First-principles data

With rev-vdW-DF2, we obtain for Pt in place of one W atom 2.2 Å below the W(110) surface a Pt height above the topmost atoms of the clean surface of -2.26 Å, a displacement Δr of Pt from its nominal lattice site of 0.09 Å, a nearest-neighbor Pt–W distance of 2.73 Å, a QTAIM charge of Pt of -1.09 e and a greatest distance moved by a host atom of 0.10 Å.
With r²SCAN+rVV10, we obtain for a free-standing (010) film of 6 cation layers cut from antipolar orthorhombic (Pbca) ZrO2 (indexed on a 10.1 × 5.3 × 5.1 Å cell, in-plane lattice relaxed, with areas as cut, bare) (remark: not checked against measurements) a mean bond length of surface oxygen with 2 cation neighbours of 1.97 Å, an avg. Bader charge of surface O (CN = 2) of -1.22 e, a mean bond length of surface oxygen with 3 cation neighbours of 2.11 Å, an avg. Bader charge of surface O (CN = 3) of -1.34 e, a mean bond length of surface oxygen with 4 cation neighbours of 2.28 Å and an avg. Bader charge of surface O (CN = 4) of -1.39 e.
With r²SCAN + T-matrix and Boltzmann transport, we obtain for Sn on Al's site in AlSb (space group F-43m) (charge +1, no free-carrier scattering, 1e20 defects/cm³) (remark: this method missed its lab check on dopants that give free carriers; the defect's scattering is probably a little low) a phononic thermal conductivity kph at 200 K of 42.4 W/m-K, a phononic thermal conductivity kph at 400 K of 24.5 W/m-K and a phononic thermal conductivity kph at 600 K of 17.0 W/m-K.
With RPBE//rev-vdW-DF2, we obtain for the reaction Ru(cymene)* + O* → Ru* + cyclo[C(CH(CH3)2)CH(O)CHC(CH3)CHCH]* on Ru(0001) (cymene: p-cymene) (remark: this method puts whole depositions too far uphill) a reaction energy relative to isolated adsorbed species, without coadsorbate interactions of 2.15 eV.
Calculations on a C atom (bonded to 3 H and Ga; one of 2 alike) of intact adsorbed GaMe3 on bare TiN(100) (coverage 0.86 per nm²) with r²SCAN ΔSCF on r²SCAN+rVV10 geometries (remark: not checked against measurements) yield an initial-state part of the C 1s shift (relative to C bonded to 3 H and Ga in gaseous GaMe3, after adding the adsorbate-free surface's work function) of -0.17 eV.
Calculations on the point defect O_C in carbon (space group Fd-3m) with r²SCAN with HSE06 band edges (remark: a lower state may be missing; the host's gap may be too narrow) yield a trap level Et − Ev (+1/0) of 2.10 eV, a trap depth Ec − Et (+1/0) of 3.19 eV, a trap level Et − Ev (0/-1) of 4.14 eV and a trap depth Ec − Et (0/-1) of 1.16 eV. In experiments on C60 (Fm-3m), the defect level below the conduction band is 0.3 eV (film, for O, acceptor-like recombination centre).
Calculations on pseudomorphic palladium on a bare TiN (111) surface terminated by titanium with r²SCAN+rVV10 (remark: this method missed its lab check on wetting; the slab's magnetism may be an artefact; this method wrongly makes the bulk metal magnetic) yield a formation energy per atom of monolayer 1 relative to the unstrained bulk metal (negative = wetting) of -1.09 eV, an energy change per atom on transferring metal from its unstrained bulk to monolayer 2 of 0.36 eV, an energy change per atom on transferring metal from its unstrained bulk to monolayer 3 of 0.22 eV and an areal energy cost of depositing the first monolayer from the bulk metal (negative if favorable) of -2.25 J/m2.
Calculations on [La(NO3)(H2O)7]2+ in water (square antiprismatic, singlet, ligand bound by 1 O; ligand, in any protonation state: nitrate) with ωB97M-V/SMD//B3LYP-D4 with no outer waters yield a HOMO energy of -10.492 eV, an energy of the lowest unoccupied molecular orbital (which may be diffuse) of 0.278 eV, a solvation free energy (continuum model) of -1065.3 kJ/mol and a dipole moment about the center of mass of 24.21 D.
With PBE0-D3(BJ) on r²SCAN+rVV10 geometries, we obtain for the reaction Si-N + H2 → Si-H + H-N of one molecule with one Si-N bond in amorphous SiBCN with 8% H (modelled as Si28B24N54C8H10) (at one 1.86 Å bond picked for a low transition state, with the attacked Si bonded to 3 N and 1 C, and the leaving N to 3 Si at angles of 107° and 119° to the bond) (remark: the same calculation in r2SCAN+rVV10 missed its lab check on reaction energies; the glass is a bond-switching model; this glass's gap and easiest reactions may be those of defects) a ΔrE relative to the infinitely separated molecule and glass, negative if exoergic of -0.92 eV.
Calculations on I loss from SiBr3I* to give SiBr3* and I* on the Si-terminated (10-11) facet of hexagonal-phase MoSi2 with rev-vdW-DF2 (remark: this method missed its lab check; the surface itself rearranges) yield a transition-state energy relative to the adsorbed reactant of 0.21 eV and a TS energy vs. gas-phase reactant of -0.40 eV.
With DFT (LDA), we obtain for tetragonal (P42/nmc) Hf0.5Zr0.5O2 co-doped with Y on 6.25% and Ga on 6.25% of the cation sites, with compensating vacancies on 3.12% of the O sites (stress-free, one quasi-random Hf14Zr14Y2Ga2O62 cell) (remark: not checked against measurements) a smallest of the three pseudocubic lattice parameters of 5.026 Å, a length of the middle pseudocubic axis of 5.040 Å and a pseudocubic long-axis length of 5.082 Å.
With DFT-HSE06, we obtain for B-doped polar orthorhombic Hf0.5Zr0.5O2 (Pca2₁) with B on 6.25% of cation sites and charge-compensating vacancies on 1.56% of O sites (stress-free, one quasi-random Hf15Zr15B2O63 cell) a mean static k value at fixed strain of 22.7, a static k value along the long a-axis at fixed strain of 18.7, a static dielectric tensor component ε22 at constant strain of 23.6 and a static dielectric tensor component ε33 at fixed strain, with 3 along the polar axis c of 25.9.
With r²SCAN+rVV10, we obtain for the band of the twist of SiH2 bonded to two Si (mixed with the wag of SiH2 bonded to two Si; rock of SiH3 bonded to Si; one mode per cell) at the reacting site after the step Si2H6(g) → Si2H5* + H* (at the two atoms of one dimer (bare Si and bare Si)) on clean Si0.25Ge0.75(001)-2×1 (2.5 nm² cell) (remark: not checked against measurements; this method's intensities are noisy on Si and Ge, and weak ones by twofold or more; the product may have lower forms) an absolute IR intensity A per cell (E-field perpendicular to the surface) of 3.8 km/mol.
With r²SCAN on HSE06 geometries, we obtain for the V_Si-P_Si associate in 4H-carborundum (4H polytype, charge -2, spin 1/2, on the hexagonal site of Si and the quasi-cubic site of Si, about C1 symmetry, nucleus: C with 3 Si at 1.83 Å, with the most spin) a Voronoi spin population of the atom of 0.627 electrons.
Calculations on surface decomposition of AlCl2F* to AlCl2* + F* on the Al termination of Al3Ta(110) with harmonic transition-state theory on optB88-vdW//rev-vdW-DF2 (remark: the same calculation in rev-vdW-DF2 missed its lab check on barriers) yield a lg(k_fwd/s⁻¹) at 200 °C of 5.8, a lg(k_fwd/s⁻¹) at 300 °C of 7.2, a lg(k_fwd/s⁻¹) at 400 °C of 8.1, a lg(k_rev/s⁻¹) at 300 °C, site-normalised, unit coverages of 13.0 and a log10 γ at 300 °C, γ = reaction probability per gas-surface collision of 0.0.
With PBE0-D3(BJ), we obtain for the gas-phase reaction IrCl(PF3)2 → Ir(PF3)2 + Cl (remark: not checked against measurements) a BDE_298 of 430.3 kJ/mol and a molar reaction entropy Δ_rS_m at 298 K and 1 bar of 153 J/(mol K).
With DFT-r2SCAN, we obtain for hafnium dioxide (space group P2_1/c) (baddeleyite structure, axes a < b < c, β = 100°, in biaxial tension in (100), equal strains in the plane, free along its normal) a relative volume change at 5.2% biaxial strain of 7.2 %, a relative volume change at 5.5% biaxial strain of 16.2 % and a relative volume change at 6% biaxial strain of 17.1 %.
Calculations on Sc-doped polar orthorhombic Hf0.5Zr0.5O2 (Pca2₁) with Sc on 6.25% of cation sites and charge-compensating vacancies on 1.56% of O sites ((111) film at 0% biaxial strain, one quasi-random Hf15Zr15Sc2O63 cell) with r²SCAN+rVV10 yield a CN_eff(Sc) of 6.2, an average bond length of Sc of 2.137 Å, a CN_eff(Hf) of 6.7, an average bond length of Hf of 2.129 Å, a CN_eff(Zr) of 6.7 and an average bond length of Zr of 2.142 Å.
With binary-encounter-Bethe (BEB) theory on Hartree-Fock orbitals with an ωB97M-V threshold, we obtain for gaseous AlF2Cl (name: chlorodifluoroaluminium) (remark: not checked against measurements) a ⟨σ_ion v⟩ for Maxwellian electrons at kT_e = 2 eV of 4.3e-17 m³/s, a ⟨σ_ion v⟩ for Maxwellian electrons at kT_e = 3 eV of 5.6e-16 m³/s, a ⟨σ_ion v⟩ for Maxwellian electrons at kT_e = 5 eV of 5.2e-15 m³/s and a ⟨σ_ion v⟩ for Maxwellian electrons at kT_e = 10 eV of 3.6e-14 m³/s.
Calculations on the reaction CH2NH2(a) → CH2NH(a) + H(a) on δ-Ni2Si(100), Ni termination, b < a < c axis convention with rev-vdW-DF2 (remark: this method missed its lab check) yield a transition-state energy relative to the adsorbed reactant of 1.10 eV.
Calculations on the point defect C_O in ordered Hf0.5Zr0.5O2 (space group Pc) (polar orthorhombic phase, Hf and Zr in alternate (001) planes, charge -1, spin 1/2, on the O site with 2 Hf and 2 Zr at a mean 2.19 Å, about C1 symmetry) with DD-PBE0 on HSE06 geometries (remark: this charge is never the stable one) yield a total spin-up minus spin-down population of the C atoms of 0.66 electrons, a total spin-up minus spin-down population of the Hf atoms of 0.05 electrons, a total spin-up minus spin-down population of the O atoms of 0.20 electrons and a total spin-up minus spin-down population of the Zr atoms of 0.09 electrons.
Calculations on the C + I system (two neutral atoms in free space) (lowest electronic state found, relative to the separate atoms) with scalar-relativistic LDA (remark: not checked against measurements) yield a two-body interaction energy at 0.2 Å separation of 6037.3 eV, a two-body interaction energy at 0.25 Å separation of 3748.2 eV, a two-body interaction energy at 0.3 Å separation of 2465.8 eV, a two-body interaction energy at 0.35 Å separation of 1713.7 eV, a two-body interaction energy at 0.4 Å separation of 1242.0 eV and a two-body interaction energy at 0.45 Å separation of 919.7 eV.
Calculations on the point defect P_i in nickel monoaluminide (space group Pm-3m) (most stable site, P next to 4 Ni and 4 Al) with DFT-r2SCAN yield a partial charge on phosphorus from Bader analysis of -1.55 e and a Bader atomic volume of phosphorus of 16.5 Å3.
With r²SCAN+rVV10, we obtain for Be-doped polar orthorhombic HfO2 (Pca2₁) with Be on 3.12% of cation sites and charge-compensating vacancies on 1.56% of O sites ((001) film at +2% biaxial strain, one quasi-random Hf31BeO63 cell) an average QTAIM atomic charge of Be of 1.76 e, an average QTAIM atomic charge of Hf of 2.73 e and an average QTAIM atomic charge of O of -1.37 e.